Crystal  Space group  System  Theory  Remark  Result  measured
zinc tantalate  Imm2  -  r2SCAN+rVV10  -  bulk elastic modulus 194 GPa  -
GeIn2N4Zn  Pmn2_1  temperature: 300, mass of: N, mass: 28.0  Boltzmann equation in r2SCAN, with N's mass set to 28  -  share of κ_lat due to interband phonon tunnelling at 300 K (r2SCAN, Boltzmann equation, mass substitution on one element) 0.52 %; 4-phonon to total scattering rate ratio τ_4ph⁻¹/τ_tot⁻¹ for heat-carrying modes with one element's mass rescaled (phonon BTE, r2SCAN, 300 K) 4.3 %; κ-weighted median phonon MFP at 300 K with mass substitution on one element (Boltzmann transport, r2SCAN meta-GGA) 238.8 nm; κph,a (300 K, r2SCAN BTE, modified mass for one atomic species) 26.30 W/mK; b-direction κph at 300 K from the Peierls–Boltzmann equation at the r²SCAN level, with one element assigned a different atomic mass 25.41 W/mK; κL along c at 300 K (r2SCAN BTE, mass of one atomic species changed) 29.65 W/mK  -
GeO8Se2  C2/c  -  r2SCAN+rVV10  -  cell volume per atom 13.4 A^3/atom  -
Sc2ZrN3  C2/m  -  r2SCAN meta-GGA  -  root mean square Fermi velocity 8.61 10⁵ m/s; a-axis plasma energy ħω_p 5.59 eV; b-axis plasma frequency 5.63 eV; intraband plasma frequency for c-axis polarisation 5.51 eV  -
calcite-type manganese carbonate  -  -  r2SCAN meta-GGA  -  largest site-resolved magnetic moment 4.27 μB; μ_0M_s 0.00 T; energy by which FM order is favored over the best competing order -21 meV per magnetic atom  ordered moment 5 μB (calcite, for Mn)
MnZn5Zr6  Immm  (101) surface, NSP calculation  r2SCAN meta-GGA  -  γ_surf 1.94 J m-2  -
Br3Cl3MoRb  Cm  -  r2SCAN+U+rVV10 with independent particles and r2SCAN+U+rVV10's gap, at long wavelengths  -  long-wavelength birefringence in the independent-particle approximation 0.495; index of refraction n(λ → ∞) at the independent-particle level 2.56  -
Ag6ZnSn  Pmm2  -  r2SCAN meta-GGA  -  magnetic moment per atom 0.00 μB per atom  -
As2BeGe  I-42d  -  HSE06 hybrid DFT  -  magnetic moment per atom 0.00 μB per atom  -
TiV2C  Cmcm  -  DFT (PBEsol)  -  crystal density 6.00 g cm⁻³; signed distance to the hull of all other phases (positive above) 60 meV/atom; density of states at the Fermi level 0.71 per eV per atom  -
indium phosphide  F-43m  temperature: 300, grain: 20  Boltzmann equation in PET-MAD, on a structure that the potential relaxed and DFT didn't  -  κl,avg (grain size 20 nm, 300 K, MLIP-BTE) 5.32 W/mK  -
copper metavanadate  P-1  -  DFT (PBEsol)  -  heat of formation -1.96 eV atom⁻¹  -
CuInMgTe3  C222_1  -  r2SCAN meta-GGA  -  high-frequency relative permittivity 8.59; lowest optical phonon frequency at Γ 45 cm-1; highest Γ-point phonon frequency including LO–TO splitting 292 cm-1  -
LiMnFeF6  P321  -  r2SCAN+U  -  magnetic moment per atom 0.00 μB per atom  -
Al3As4Ga  P-43m  -  HSEsol  without LO-TO splitting  top zone-centre optical mode 387 cm-1  -
AlBCu2S4  I-4  temperature: 300, mass of: Cu, mass: 27.0  Boltzmann equation in r2SCAN, with Cu's mass set to 27  -  share of κ_lat due to interband phonon tunnelling at 300 K (r2SCAN, Boltzmann equation, mass substitution on one element) 1.87 %; 4-phonon to total scattering rate ratio τ_4ph⁻¹/τ_tot⁻¹ for heat-carrying modes with one element's mass rescaled (phonon BTE, r2SCAN, 300 K) 7.0 %; κ-weighted median phonon MFP at 300 K with mass substitution on one element (Boltzmann transport, r2SCAN meta-GGA) 121.2 nm; κph,a (300 K, r2SCAN BTE, modified mass for one atomic species) 9.95 W/mK; b-direction κph at 300 K from the Peierls–Boltzmann equation at the r²SCAN level, with one element assigned a different atomic mass 9.95 W/mK; κL along c at 300 K (r2SCAN BTE, mass of one atomic species changed) 11.40 W/mK  -